Crystal	System	Functional	Remark	Result
InGaZnO<sub>4</sub> (amorphous)	Ga atom (bonded to 4 O; 3.29 Å from the defect) at an O vacancy holding one H (charge -1; as H on metal; the missing O was bonded to 1 In, 1 Ga and 1 Zn; nearest metals In at 1.6 Å, Ga at 1.7 Å, Zn at 2.5 Å, Zn at 2.7 Å and Ga at 3.7 Å)	HSE06 on r²SCAN geometries	such values missed their lab check; a learned potential made the glass; metals trap two of the electrons, and in HSE06 such forms are almost never as stable as charge +1	⁷¹Ga QCC (C_Q) 9.4 MHz
Ga<sub>2</sub>O<sub>3</sub> (amorphous)	Ga atom (bonded to 6 O at 1.82 to 2.32 Å), defect-free, quenched sample 1	r2SCAN	such values missed their lab check; a learned potential made the glass	⁷¹Ga QCC (C_Q) -24.5 MHz; electric-field-gradient (EFG) asymmetry η 0.11